Calculated properties

## ORbTl (C2/m)
r2SCAN+rVV10 results
ρ: 6.82 g cm⁻³
ΔE vs. competing phases: -104 meV/atom
cohesive energy per atom: 3.12 eV/atom

## CsMo3S3 (P63/m)
r2SCAN+rVV10 results
ρ: 5.24 g cm⁻³
ΔE vs. competing phases: -61 meV/atom
cohesive energy per atom: 4.97 eV/atom